When Rh diffusion via vacancies in CMo in No. 187 (occupying the C lattice site, associated with a missing C atom) is calculated with RPBE on r2SCAN geometries (remark: not checked against measurements; the host rearranges differently round the pair and the lone vacancy), the impurity–vacancy binding energy (positive if attractive) is 1.00 eV.

When Zr migration by the vacancy mechanism in NbB2 in P6/mmm (on Nb's site, paired with a vacancy of Nb) is calculated with RPBE on r2SCAN geometries (remark: not checked against measurements), the impurity–vacancy binding energy (positive if attractive) is 0.02 eV.

We ran DFT (r2SCAN) on In diffusion via vacancies in NV₂ in No. 162 (occupying the V lattice site, associated with a missing V atom) (remark: not checked against measurements; the host rearranges differently round the pair and the lone vacancy) and found that its impurity–vacancy binding energy (positive if attractive) is 0.83 eV.

We ran PBEsol on r2SCAN geometries on K diffusion via vacancies in B₂Ti in No. 191 (occupying the Ti lattice site, associated with a missing Ti atom) (remark: not checked against measurements; may not be converged with the cell's size) and found that its impurity–vacancy binding energy (positive if attractive) is -0.18 eV.